DFT results

According to r2SCAN meta-GGA, tetragonal SnO2 (P42/mnm) with 6.25% of the Sn atoms replaced by Zr (1.7×10²¹ cm⁻³) (periodic neutral impurities, r2SCAN lattice of the undoped host, spin-orbit coupling neglected) (remark: not checked against measurements) has a mean energy of the Zr d level in the conduction band (above the valence band edge) of 5.20 eV, a bottom of the Zr d level in the conduction band (above the valence band edge) of 4.21 eV, a top of the Zr d level in the conduction band (above the valence band edge) of 6.34 eV, a filling of the Zr d level in the conduction band of 0.0 % and a share on Zr of the Zr d level in the conduction band of 57 %.
At the r²SCAN+rVV10 level, the reaction O-H* + Ru(tmm)(CO)3 → O-Ru(CO)3(tmm·H)* (Ru(tmm)(CO)3 = tricarbonyl(trimethylenemethane)ruthenium) at a full inhibitor layer of aniline (bound by aniline + OH* → C6H6N* + H2O; 4.2 per nm²), less one molecule per cell, on amorphous HfO2 with 6.7 OH per nm² (1.19 nm² cell) (remark: not checked against measurements; one patch of a glass that a learned potential made) shows a transition-state energy (relative to the separated reactants) of 2.44 eV, an activation barrier (from the adsorbed state) of 3.02 eV, a shift of the transition-state energy by the inhibitor (inhibited less uninhibited surface, each at its best site) of 2.15 eV and a reaction energy (from the separated reactants to the adsorbed products) of 1.15 eV.
At the HSE06 hybrid DFT level, an O vacancy near the interface of orthorhombic Hf0.5Zr0.5O2(100) on amorphous SiO2 (0.7 Å into the orthorhombic Hf0.5Zr0.5O2 from interface 1, total charge 0, reaction: the O vacancy + H2 → 2 H on its cations) (remark: one path at one site in one model; the H2 is bound to the site; a doubtful saddle; no saddle lies above both ends; more than one step, with one saddle converged; not checked against measurements) shows an energy of the transition state relative to the neutral site alone and H2 in the gas of 0.74 eV.
According to HSE06//r²SCAN+rVV10, hydroxylated wurtzite ZnO(0001), with 5.6 bridging OH per nm², after replacing 0.9 OH per nm² by Cl (1.08 nm² cell) (remark: a rebuilt layer, which a real surface needn't reach; the polar slab has an unscreened field) has a shift of the vacuum level from the unmodified surface (against the potential deep in the slab) of 0.79 eV.
At the r²SCAN+rVV10 level, wurtzite-structure Al0.83Sc0.17N with 12.5% of its cation sites occupied by Y (fully relaxed Al34Sc8Y6N48 supercell, one special quasi-random structure) (remark: this method missed its lab check) shows an electromechanical coupling kt² of 16.5 %.
According to r²SCAN-D4//PBE0-D3(BJ), the gas-phase reaction Rh(thd)(CO)2 + NH3 → Rh(NH2)(CO)2 + Hthd (thd: 2,2,6,6-tetramethyl-3,5-heptanedionato) (remark: not checked against measurements) has a reaction enthalpy at 298 K of 148.5 kJ/mol.
According to HSE06 on r²SCAN geometries, a Ga atom (bonded to 4 O; to 5 O without the defect; 2.32 Å from the defect) at an O vacancy (charge +2; the missing O was bonded to 1 In and 3 Ga; nearest metals In at 2.0 Å, Ga at 2.3 Å, Ga at 2.5 Å, Ga at 2.6 Å and Ga at 2.9 Å) in amorphous In-Ga-O with In:Ga = 1:1 (remark: such values missed their lab check; a learned potential made the glass) has a quadrupole coupling C_Q of ⁷¹Ga of -12.1 MHz.
At the optB86b-vdW on r²SCAN geometries level, Zn impurity in NiSi (Pnma, no. 62) (rich limits from the elemental reference phases or the onset of spontaneous vacancy formation, neglecting secondary compound phases) (remark: the same calculation in r2SCAN missed its lab check) shows an equilibrium activation energy of diffusion by Si vacancies, from its most stable site (Ni-rich) of 2.21 eV and an equilibrium activation energy of diffusion by Si vacancies, from its most stable site (Si-rich) of 3.19 eV.
At the ωB97X-D3(BJ) level, gaseous AlMe(nPr)⁺ (singlet, cation of: methyl(propyl)aluminium) shows a zero-point energy of 3.515 eV.
According to r²SCAN+rVV10, TiO2 in its rutile form ((110) film at +3% biaxial strain, space group Ima2) (remark: not checked against measurements) has a strain energy relative to the stress-free cell of 75.1 meV per formula unit and a mean in-plane stress (positive if tensile) of 11.2 GPa.
According to HSE06 on r²SCAN+rVV10 geometries, polar orthorhombic (Pca21) HfO2 with Yb on 12.5% of the cation sites and compensating vacancies on 3.12% of the O sites (stress-free, one quasi-random Hf28Yb4O62 cell, uniform polarization reversal with the polar and spacer layers swapping roles) (remark: not checked against measurements) has a switching barrier of 47.3 meV per formula unit.
According to ωB97M-V//ωB97X-D3(BJ), the gas-phase dissociation tBuBr⁺ (in loosely held pieces) → CH3CBrCH3⁺ + CH3 (parent molecule: tert-butyl bromide) (remark: not checked against measurements) has a dissociation energy at 0 K of 1.47 eV.
At the r²SCAN+rVV10 level, free-standing SnO2(001) (α-PbO2-type parent phase, Pbcn, No. 60, thickness of 6 cation layers) (indices in the a, b, c = 4.7, 5.7, 5.2 Å setting, adsorbate-free) (remark: not checked against measurements) shows a mean bond length in cation layer 1 (counted from the surface, mean of both faces) of 2.042 Å, a mean bond length in cation layer 2 (counted from the surface, mean of both faces) of 2.060 Å and a mean bond length in cation layer 3 (counted from the surface, mean of both faces) of 2.066 Å.
At the DFT (PBEsol) level, Ruddlesden-Popper Sr3Ti2O7 with 1 La for Sr and 1 Na for Sr in 2 formula units (lowest arrangement found, stress-free, space group P1, the ideal Ruddlesden-Popper cell's axes a ≤ b, single domain at 0 K and fixed strain) (remark: the same calculation in r2SCAN+rVV10 missed its lab check; the cell is polar, so this may be a frozen ferroelectric's response) shows a lowest principal static permittivity of 22.1, a middle principal static permittivity of 109 and a highest principal static permittivity of 140.
At the r²SCAN+rVV10 level, the band of the rock of CH3 bonded to N (mixed with the N-C stretch of CH2 bonded to C and N; the higher in wavenumber of 2 such; 3 modes per cell) at the reacting site after the step Ge-H* + Hf(NEtMe)4 → Ge-Hf(NEtMe)3* + HNEtMe on Ge(100)-(2×1), with one H on each dimer atom (1.3 nm² cell) (remark: the product may have lower forms) shows a harmonic wavenumber (intensity-weighted mean) of 1259 cm-1.
At the r2SCAN meta-GGA level, the boundary in a bicrystal of WC-type MoP twinned on (30-35) shows a shortest Mo-Mo distance of 2.83 Å, a shortest Mo-P distance of 2.36 Å and a shortest P-P distance of 2.29 Å.